First-principles data

Task: estimate the RPBE on r²SCAN geometries result for Fe diffusion by exchange with a vacancy in WC (P6̄m2) (C-site species + V_C pair, chemical-potential range cut off by elemental precipitation or spontaneous vacancies, stability against other compounds not imposed) (remark: the same calculation in r2SCAN missed its lab check; an upper bound; a lower path may be missing; diffusion in real samples may be far faster).
Answer: activation energy of diffusion with equilibrium vacancies (W-rich) 3.64 eV and activation energy of diffusion with equilibrium vacancies (C-rich) 4.04 eV

Task: estimate the optB86b-vdW on r²SCAN geometries result for Ti diffusion by exchange with a vacancy in Os (P6₃/mmc) (substituting for Os, as a complex with a vacant Os site) (remark: the same calculation in r2SCAN missed its lab check on differences between solutes).
Answer: activation energy of diffusion with equilibrium vacancies 6.32 eV and activation energy of diffusion at a fixed vacancy concentration 3.02 eV

Task: estimate the DFT (r2SCAN) result for In diffusion by exchange with a vacancy in NbC (Fm3̄m) (C-site species + V_C pair, chemical-potential range cut off by elemental precipitation or spontaneous vacancies, stability against other compounds not imposed) (remark: this method missed its lab check; diffusion in real samples may be far faster).
Answer: activation energy of diffusion with equilibrium vacancies (Nb-rich) 2.80 eV and activation energy of diffusion with equilibrium vacancies (C-rich) 2.86 eV

Q: What does DFT (r2SCAN) give for Re diffusion by exchange with a vacancy in TiSi (Pnma) (substituting for Ti, with an Ti vacancy partner, cell setting b < c < a, rich conditions bounded by the elemental phases or by spontaneous vacancy formation, other compounds neglected) (remark: this method missed its lab check; diffusion in real samples may be far faster)?
A: The activation energy of diffusion with equilibrium vacancies (Ti-rich) is 6.52 eV and the activation energy of diffusion with equilibrium vacancies (Si-rich) is 4.91 eV.

Q: What does optB86b-vdW on r²SCAN geometries give for Rh diffusion by exchange with a vacancy in NbAl₃ (I4/mmm) (Al-site species + V_Al pair, chemical-potential range cut off by elemental precipitation or spontaneous vacancies, stability against other compounds not imposed) (remark: the same calculation in r2SCAN missed its lab check; diffusion in real samples may be far faster)?
A: The activation energy of diffusion with equilibrium vacancies (Nb-rich) is 3.52 eV and the activation energy of diffusion with equilibrium vacancies (Al-rich) is 4.08 eV.

Task: estimate the optB86b-vdW on r²SCAN geometries result for Y diffusion by exchange with a vacancy in RuAl (Pm3̄m) (Al-site species + V_Al pair, chemical-potential range cut off by elemental precipitation or spontaneous vacancies, stability against other compounds not imposed) (remark: the same calculation in r2SCAN missed its lab check; a structure wasn't relaxed in its final electronic state; an upper bound; the vacancy wasn't relaxed in its final electronic state; diffusion in real samples may be far faster).
Answer: activation energy of diffusion with equilibrium vacancies (Ru-rich) 5.23 eV and activation energy of diffusion with equilibrium vacancies (Al-rich) 6.49 eV

Q: What does PBEsol on r²SCAN geometries give for Zn diffusion by exchange with a vacancy in RuSi (Pm3̄m) (Ru-site species + V_Ru pair, chemical-potential range cut off by elemental precipitation or spontaneous vacancies, stability against other compounds not imposed) (remark: the same calculation in r2SCAN missed its lab check; an upper bound; diffusion in real samples may be far faster)?
A: The activation energy of diffusion with equilibrium vacancies (Ru-rich) is 5.07 eV and the activation energy of diffusion with equilibrium vacancies (Si-rich) is 4.15 eV.

Q: What does PBEsol on r²SCAN geometries give for Hf diffusion by exchange with a vacancy in Ti₂N (P4₂/mnm) (Ti-site species + V_Ti pair, chemical-potential range cut off by elemental precipitation or spontaneous vacancies, stability against other compounds not imposed) (remark: the same calculation in r2SCAN missed its lab check; diffusion in real samples may be far faster)?
A: The activation energy of diffusion with equilibrium vacancies (Ti-rich) is 6.33 eV and the activation energy of diffusion with equilibrium vacancies (N-rich) is 4.12 eV.

Task: estimate the DFT (r2SCAN) result for Sb diffusion by exchange with a vacancy in Mo (Im3̄m) (substituting for Mo, as a complex with a vacant Mo site) (remark: this method missed its lab check on differences between solutes).
Answer: activation energy of diffusion with equilibrium vacancies 4.25 eV and activation energy of diffusion at a fixed vacancy concentration 1.14 eV

Q: What does DFT (r2SCAN) give for Mg diffusion by exchange with a vacancy in Mo₂C (Pbcn) (substituting for Mo, with an Mo vacancy partner, cell setting a < c < b, rich conditions bounded by the elemental phases or by spontaneous vacancy formation, other compounds neglected) (remark: this method missed its lab check; diffusion in real samples may be far faster)?
A: The activation energy of diffusion with equilibrium vacancies (Mo-rich) is 5.09 eV and the activation energy of diffusion with equilibrium vacancies (C-rich) is 4.84 eV.

Task: estimate the DFT (r2SCAN) result for Be diffusion by exchange with a vacancy in NbN (P6̄m2) (N-site species + V_N pair, chemical-potential range cut off by elemental precipitation or spontaneous vacancies, stability against other compounds not imposed) (remark: this method missed its lab check; diffusion in real samples may be far faster).
Answer: activation energy of diffusion with equilibrium vacancies (Nb-rich) 4.81 eV and activation energy of diffusion with equilibrium vacancies (N-rich) 7.47 eV

Q: What does optB86b-vdW on r²SCAN geometries give for vanadium diffusion by exchange with a vacancy in Ti₂CN (I4₁/amd) (ordered compound, not a random alloy, X_Ti–V_Ti pair (X = migrating atom)) (remark: the same calculation in r2SCAN missed its lab check; diffusion in real samples may be far faster)?
A: The activation energy of diffusion with equilibrium vacancies (against bulk Ti) is 9.93 eV.

Task: estimate the RPBE on r²SCAN geometries result for Cd diffusion by exchange with a vacancy in Hf (P6₃/mmc) (substituting for Hf, as a complex with a vacant Hf site) (remark: the same calculation in r2SCAN missed its lab check on differences between solutes).
Answer: activation energy of diffusion with equilibrium vacancies 3.03 eV and activation energy of diffusion at a fixed vacancy concentration 0.79 eV

Task: estimate the DFT (r2SCAN) result for K diffusion by exchange with a vacancy in RuTi (Pm3̄m) (Ti-site species + V_Ti pair, chemical-potential range cut off by elemental precipitation or spontaneous vacancies, stability against other compounds not imposed) (remark: this method missed its lab check; may not be converged with the cell's size; an upper bound; diffusion in real samples may be far faster).
Answer: activation energy of diffusion with equilibrium vacancies (Ru-rich) 4.64 eV and activation energy of diffusion with equilibrium vacancies (Ti-rich) 6.34 eV

Task: estimate the PBEsol on r²SCAN geometries result for Ir diffusion by exchange with a vacancy in ScAl (Pm3̄m) (Sc-site species + V_Sc pair, chemical-potential range cut off by elemental precipitation or spontaneous vacancies, stability against other compounds not imposed) (remark: the same calculation in r2SCAN missed its lab check; may not be converged with the cell's size; diffusion in real samples may be far faster).
Answer: activation energy of diffusion with equilibrium vacancies (Sc-rich) 2.49 eV and activation energy of diffusion with equilibrium vacancies (Al-rich) 1.56 eV

Task: estimate the DFT (r2SCAN) result for Ga diffusion by exchange with a vacancy in Ta₂C (P3̄m1) (Ta-site species + V_Ta pair, chemical-potential range cut off by elemental precipitation or spontaneous vacancies, stability against other compounds not imposed) (remark: this method missed its lab check; diffusion in real samples may be far faster).
Answer: activation energy of diffusion with equilibrium vacancies (Ta-rich) 8.35 eV and activation energy of diffusion with equilibrium vacancies (C-rich) 7.26 eV

Task: estimate the PBEsol on r²SCAN geometries result for Hf diffusion by exchange with a vacancy in ZrB₂ (P6/mmm) (Zr-site species + V_Zr pair, chemical-potential range cut off by elemental precipitation or spontaneous vacancies, stability against other compounds not imposed) (remark: the same calculation in r2SCAN missed its lab check; may not be converged with the cell's size; diffusion in real samples may be far faster).
Answer: activation energy of diffusion with equilibrium vacancies (Zr-rich) 12.01 eV and activation energy of diffusion with equilibrium vacancies (B-rich) 8.77 eV

Q: What does RPBE on r²SCAN geometries give for Ca diffusion by exchange with a vacancy in Rh (Fm3̄m) (substituting for Rh, as a complex with a vacant Rh site) (remark: the same calculation in r2SCAN missed its lab check on differences between solutes)?
A: The activation energy of diffusion with equilibrium vacancies is 2.91 eV and the activation energy of diffusion at a fixed vacancy concentration is 1.15 eV.

Q: What does DFT (r2SCAN) give for Ga migration by the vacancy mechanism in TiSi2 (Cmcm) (on Si's site, paired with a vacancy of Si, axes a < c < b, rich limits set by the pure elements or spontaneous vacancies, ignoring other compounds) (remark: this method missed its lab check; diffusion in real samples may be far faster)?
A: The activation energy of diffusion with equilibrium vacancies (Ti-rich) is 0.94 eV and the activation energy of diffusion with equilibrium vacancies (Si-rich) is 1.65 eV.

Task: estimate the RPBE on r²SCAN geometries result for Bi migration by the vacancy mechanism in NiAl (Pm-3m) (on Al's site, paired with a vacancy of Al, rich limits set by the pure elements or spontaneous vacancies, ignoring other compounds) (remark: the same calculation in r2SCAN missed its lab check; an upper bound; diffusion in real samples may be far faster).
Answer: activation energy of diffusion with equilibrium vacancies (Ni-rich) 2.09 eV and activation energy of diffusion with equilibrium vacancies (Al-rich) 3.13 eV

Task: estimate the RPBE on r²SCAN geometries result for Cd diffusion by exchange with a vacancy in W₂C (P3̄1m) (W-site species + V_W pair, chemical-potential range cut off by elemental precipitation or spontaneous vacancies, stability against other compounds not imposed) (remark: the same calculation in r2SCAN missed its lab check; diffusion in real samples may be far faster).
Answer: activation energy of diffusion with equilibrium vacancies (W-rich) 4.22 eV and activation energy of diffusion with equilibrium vacancies (C-rich) 4.17 eV

Task: estimate the DFT (r2SCAN) result for Si diffusion by exchange with a vacancy in RhAl (Pm3̄m) (Al-site species + V_Al pair, chemical-potential range cut off by elemental precipitation or spontaneous vacancies, stability against other compounds not imposed) (remark: this method missed its lab check; diffusion in real samples may be far faster).
Answer: activation energy of diffusion with equilibrium vacancies (Rh-rich) 1.99 eV and activation energy of diffusion with equilibrium vacancies (Al-rich) 3.78 eV

Q: What does optB86b-vdW on r²SCAN geometries give for Sb diffusion by exchange with a vacancy in OsAl (Pm3̄m) (Al-site species + V_Al pair, chemical-potential range cut off by elemental precipitation or spontaneous vacancies, stability against other compounds not imposed) (remark: the same calculation in r2SCAN missed its lab check; an upper bound; diffusion in real samples may be far faster)?
A: The activation energy of diffusion with equilibrium vacancies (Os-rich) is 5.54 eV and the activation energy of diffusion with equilibrium vacancies (Al-rich) is 6.27 eV.

Task: estimate the optB86b-vdW on r²SCAN geometries result for Sc diffusion by exchange with a vacancy in IrO₂ (P4₂/mnm) (Ir-site species + V_Ir pair, chemical-potential range cut off by elemental precipitation or spontaneous vacancies, stability against other compounds not imposed) (remark: the same calculation in r2SCAN missed its lab check; diffusion in real samples may be far faster).
Answer: activation energy of diffusion with equilibrium vacancies (Ir-rich) 7.53 eV and activation energy of diffusion with equilibrium vacancies (O-rich) 4.69 eV